Computed values

| Crystal | System | Method | Remark | Result |
|---|---|---|---|---|
| organosilicate glass (SiCOH) with 25% of its bridges as Si-CH2-Si (Si32C16O48H32 model) | reaction Si-O + H2 → Si-H + H-O of one molecule with one Si-O bond, one bond selected for low E_product, r = 1.62 Å, θ(Si–O–Si) = 162°, nearest neighbors of attacked Si: 4 O, of leaving O: 2 Si | PBE0-D3(BJ) on r2SCAN+rVV10 geometries | barely checked against measurements; the glass is a bond-switching model; probably about 0.2 eV too low, to judge by coupled cluster on molecules | transition-state energy (relative to the free gas and the empty glass) 2.35 eV; activation barrier (from the molecule's lowest state beside the bond) 2.45 eV |
| clean Ru(0001) surface | reaction Ru(tmm)(CO)3 → C7H5O3Ru* + H* (by C-H scission; Ru(tmm)(CO)3 = tricarbonyl(trimethylenemethane)ruthenium) at a full inhibitor layer of 3-hexyne (bound by hexyne → C6H9* + ½ H2; 3.2 per nm²), less one molecule per cell,, 1.57 nm² of surface per supercell | rev-vdW-DF2//r2SCAN+rVV10 | not checked against measurements | transition-state energy (relative to the separated reactants) 0.92 eV; activation barrier (from the adsorbed state) 1.31 eV; shift of the transition-state energy by the inhibitor (inhibited less uninhibited surface, each at its best site) 3.95 eV; reaction energy (from the separated reactants to the adsorbed products) 0.36 eV |
| bare W(110) | reaction HfCp(NMe2)3 → C11H22HfN3* + H* (by C-H scission; HfCp(NMe2)3 = (cyclopentadienyl)tris(dimethylamido)hafnium) at a full inhibitor layer of CF3COOH (bound by CF3COOH → C2OF3* + O* + ½ H2; 3.4 per nm²), less one molecule per cell,, 1.48 nm² cell | optB88-vdW//r2SCAN+rVV10 | not checked against measurements | transition-state energy (relative to the separated reactants) -1.57 eV; activation barrier (from the adsorbed state) -0.03 eV; shift of the transition-state energy by the inhibitor (inhibited less uninhibited surface, each at its best site) 0.95 eV |
| amorphous Al2O3 with 7.2 OH per 100 Å² of surface | reaction O-H* + HfCl4 → O-HfCl3* + HCl at a full inhibitor layer of bis(dimethylamino)dimethylsilane (bound by SiMe2(NMe2)2 + H* → SiC4H12N* + C2H7N; 1.8 per nm²), 1.11 nm² of surface per supercell | ωB97M-V//r2SCAN+rVV10 | not checked against measurements; a lower path may exist; from a constrained structure, not a true saddle; one patch of a glass that a learned potential made; the slab has a lower form; the top may be a constrained point on the way into the layer | transition-state energy (relative to the separated reactants) -0.39 eV; shift of the transition-state energy by the inhibitor (inhibited less uninhibited surface, each at its best site) 1.53 eV |
| a-Si3N4 with an areal density of 4.3 per nm² for NH2 and 4.3 per nm² for NH | reaction N-H* + MoCl5 → N-MoCl4* + HCl at a full inhibitor layer of acetylacetone (enol) (bound by Hacac + NH2* → C5H7O2* + NH3; 3.4 per nm²), less one molecule per cell,, 1.16 nm² of surface per supercell | HSE06-D3(BJ)//r2SCAN+rVV10 | not checked against measurements; from a constrained structure, not a true saddle; its edge-sharing tetrahedra may be unusually reactive; one patch of a glass that a learned potential made; the slab has a lower form; the true top may be higher | transition-state energy (relative to the separated reactants) 0.12 eV; activation barrier (from the adsorbed state) 1.53 eV; shift of the transition-state energy by the inhibitor (inhibited less uninhibited surface, each at its best site) 1.39 eV |
| α-cristobalite SiO2(101) with 4.9 single silanols per nm² | reaction O-[C3H9Si]* + MoO2Cl2 → O-MoOCl2(O[C3H9Si])* at a full inhibitor layer of (dimethylamino)trimethylsilane (bound by SiMe3(NMe2) + H* → SiC3H9* + C2H7N; 2.5 per nm²), less one molecule per cell,, 1.63 nm² cell | r2SCAN+rVV10 | not checked against measurements | transition-state energy (relative to the separated reactants) 1.33 eV; activation barrier (from the adsorbed state) 2.10 eV; reaction energy (from the separated reactants to the adsorbed products) -0.50 eV |
| bare Mo(110) | reaction [C6H5N]H* + Ru(EtCp)2 → [C6H5N]Ru(EtCp)* + EtCpH (Ru(EtCp)2 = bis(ethylcyclopentadienyl)ruthenium) at a full inhibitor layer of aniline (bound by aniline → C6H6N* + ½ H2; 2.6 per nm²), 1.54 nm² cell | optB88-vdW//r2SCAN+rVV10 | not checked against measurements | transition-state energy (relative to the separated reactants) 2.43 eV; activation barrier (from the adsorbed state) 3.32 eV; reaction energy (from the separated reactants to the adsorbed products) 2.21 eV; reaction energy (from the separated reactants to the separated products) 1.65 eV |
| amorphous HfO2 with 6.7 OH per 100 Å² of surface | reaction [C6H5S]* + HfCl4 → Cl* + [C6H5S]HfCl3 at a full inhibitor layer of benzenethiol (bound by PhSH + OH* → C6H5S* + H2O; 4.2 per nm²), less one molecule per cell,, 1.19 nm² of surface per supercell | optB88-vdW//r2SCAN+rVV10 | not checked against measurements; from a constrained structure, not a true saddle; one patch of a glass that a learned potential made; the products lie above the transition state | transition-state energy (relative to the separated reactants) -0.80 eV |
| a-SiC:H with 42 at.% H (modeled as Si40C44H60) | reaction Si-CH3 + H2 → Si-H + CH4 of one molecule with one Si-CH3 bond, for cleavage of one typical Si–C bond of length 1.88 Å, Si center bound to 4 C, departing C bound to 3 H and 1 Si, angles at C of 106°, 108° and 120° to the bond | rev-vdW-DF2 on r2SCAN+rVV10 geometries | barely checked against measurements; the glass is a bond-switching model; other bonds change too; probably about 0.2 eV too low, to judge by coupled cluster on molecules | transition-state energy (relative to the free gas and the empty glass) 2.95 eV; activation barrier (from the molecule's lowest state beside the bond) 2.78 eV |
| clean Cu(111) surface | reaction Ru(dmbd)(CO)3 → Ru(dmbd)(CO)2* + CO* (Ru(dmbd)(CO)3 = tricarbonyl(2,3-dimethylbutadiene)ruthenium) at a full inhibitor layer of 3-hexyne (bound by hexyne → C6H9* + ½ H2; 2.7 per nm²), less one molecule per cell,, 1.48 nm² of surface per supercell | r2SCAN+rVV10 | not checked against measurements; the inhibitors move aside, over an unknown barrier; the top may be a constrained point on the way into the layer | transition-state energy (relative to the separated reactants) 0.07 eV |
| amorphous TiO2 with 4.1 OH per 100 Å² of surface | reaction O-[C4H12NSi]* + Hf(NMe2)4 → O-Hf(NMe2)3* + [C4H12NSi]NMe2* (Hf(NMe2)4 = tetrakis(dimethylamido)hafnium) at a full inhibitor layer of bis(dimethylamino)dimethylsilane (bound by SiMe2(NMe2)2 + H* → SiC4H12N* + C2H7N; 2.0 per nm²), less one molecule per cell,, 1.46 nm² of surface per supercell | rev-vdW-DF2//r2SCAN+rVV10 | not checked against measurements; from a constrained structure, not a true saddle; one patch of a glass that a learned potential made; the true top may be higher | transition-state energy (relative to the separated reactants) 0.11 eV; activation barrier (from the adsorbed state) 1.70 eV |
| BPSG dielectric containing three boron and two phosphorus atoms per 14 silicon atoms (represented by Si28B6P4O75) | reaction B-O + HF → B-F + H-O of one molecule with one B-O bond, for one 1.35 Å bond taken as typical, with O (linking 1 B and 1 Si at 142°) displaced from the attacked B (3-fold coordinated by O) | r2SCAN on r2SCAN+rVV10 geometries | barely checked against measurements; the glass is a bond-switching model; probably about 0.2 eV too low, to judge by coupled cluster on molecules; the highest of 2 saddles | transition-state energy (relative to the free gas and the empty glass) 0.89 eV; activation barrier (from the molecule's lowest state beside the bond) 1.22 eV |